DFT results

ML HfS2/ML Ga2S3 vdW heterostructure (Ga2S3 in the polar α-In2Se3 phase), 1×1 top layer, 1×1 polar bottom layer strained to fit, its intrinsic dipole pointing to HfS2 above its fourfold side
functional: r2SCAN+rVV10
remark: not checked against measurements
valence band offset (HfS2's edge minus the polar layer's): -1.054 eV
valence band edge of HfS2 relative to the vacuum below the polar layer: -8.272 eV
conduction band edge of HfS2 relative to the vacuum below the polar layer: -6.666 eV

stack of SiO2 on Si3N4 (model 2), interface-1
functional: HISS
remark: one small model of the interface; the same calculation in HSE06 missed its lab check
valence band offset (VBM of amorphous Si3N4 less that of amorphous SiO2): 2.96 eV
conduction band offset (CBM of amorphous SiO2 less that of amorphous Si3N4): 0.31 eV

Al2O3/SiO2/Si(001) stack, interface 1, the upper (001) face of Si against SiO2
functional: TASK
remark: one small model of the interface; the same calculation in HSE06 missed its lab check
valence band offset (VBM of Si less that of amorphous SiO2): 3.61 eV
conduction band offset (CBM of amorphous SiO2 less that of Si): 3.89 eV

a-Al2O3 overlayer on an a-In3GaZn2O8 underlayer, interface-1
functional: r²SCAN
remark: one small model of the interface; the same calculation in HSE06 missed its lab check
valence band offset (VBM of amorphous In3GaZn2O8 less that of amorphous Al2O3): -0.16 eV
conduction band offset (CBM of amorphous Al2O3 less that of amorphous In3GaZn2O8): 3.35 eV

a stack of HfO2 on Si(001), interface 2, the lower (001) face of Si against HfO2
functional: TASK
remark: one small model of the interface; the same calculation in HSE06 missed its lab check
valence band offset (VBM of Si less that of amorphous HfO2): 2.61 eV
conduction band offset (CBM of amorphous HfO2 less that of Si): 1.70 eV

monolayer H-WTe2 on a polar monolayer of α-In2Se3, 2×2 on √3×√3 cells, rotated by 30°, the polar layer strained to fit, the polar layer's dipole towards H-WTe2, which lies on its fourfold side
functional: r2SCAN+rVV10
remark: not checked against measurements
valence band offset (H-WTe2's edge minus the polar layer's): 0.508 eV
valence band edge of H-WTe2 relative to the vacuum below the polar layer: -6.278 eV
conduction band offset (H-WTe2's edge minus the polar layer's): 0.437 eV
conduction band edge of H-WTe2 relative to the vacuum below the polar layer: -5.104 eV

stack of SiO2 on Si(001) (model 4), interface-1
functional: r²SCAN
remark: one small model of the interface; the same calculation in HSE06 missed its lab check
valence band offset (VBM of Si less that of amorphous SiO2): 2.80 eV
conduction band offset (CBM of amorphous SiO2 less that of Si): 2.81 eV

single-layer InSe on top of polar single-layer α-In2Se3, 1×1 on 1×1 supercell, polar layer strained to match, polarization pointing away from InSe, which sits on the sixfold-coordinated side
functional: optB86b-vdW
remark: not checked against measurements
valence band offset (InSe's edge minus the polar layer's): 0.350 eV
valence band edge of InSe relative to the vacuum below the polar layer: -4.901 eV